DFT results

trigonal TaCrGaC(11-20) slab (P-3m1), 4.5 Å film | PBEsol | surface energy 2.69 J/m2
hexagonal Ba2Ag3In6(10-10) slab (P-62m), 22.3 Å film | PET-OMAD-S (machine-learned potential) | surface energy 0.63 J/m2
rhombohedral Hf6SnC(11-20) slab (R-3), 4.2 Å film | r2SCAN | surface energy 2.03 J/m2
rhombohedral LuScO2(11-20) slab (R-3m), 8.6 Å film | PET-OMat-S (machine-learned potential) | surface energy 0.99 J/m2
rhombohedral Cd5S2Se3(11-20) slab (R3m), 8.5 Å film | rev-vdW-DF2 (remark: doubtful: it includes the strain energy of another functional's geometry) | surface energy 0.43 J/m2
trigonal CrMo3C2N2(11-20) slab (P3m1), 4.2 Å film | r2SCAN | surface energy 3.03 J/m2
SnTe2 (P-3m1), (0001) surface, 11.4 Å film | PBEsol | surface energy 0.19 J/m2
tetragonal Fe2Pt(001) slab (I41/amd), 16.9 Å film | MACE-MPA-0 (machine-learned potential) | surface energy 1.81 J/m2
tetragonal ZrCo2Ni4(101) slab (I4/mmm), 11.0 Å film | BEEF-vdW (remark: doubtful: it includes the strain energy of another functional's geometry) | surface energy 2.19 J/m2
trigonal Hf2ZrC2N(11-20) slab (P-3m1), 6.5 Å film | PET-MAD-S 1.6 (machine-learned potential) | surface energy 3.36 J/m2
monoclinic Ta3V2C5(100) slab (C2/m), 4.4 Å film | r2SCAN+SOC (remark: doubtful: it includes the strain energy of another functional's geometry) | surface energy 3.66 J/m2
rhombohedral SrMg2Au4Al(10-10) slab (R-3m), 5.2 Å film | MACE-MPA-0 (machine-learned potential) | surface energy 0.66 J/m2
Ga4AlP3As2 (R3m), (11-20) surface, 3.9 Å film | HSE06 | surface energy 0.61 J/m2
low-temperature orthorhombic sodium cyanide(001) slab (Pmmn), 14.6 Å film | r2SCAN | surface energy 0.49 J/m2
hexagonal Ru2IrCo(11-20) slab (P-6m2), 4.0 Å film | r2SCAN | surface energy 2.92 J/m2
hexagonal SrAuP(11-20) slab (P-6m2), 8.6 Å film | LDA (remark: doubtful: it includes the strain energy of another functional's geometry) | surface energy 1.14 J/m2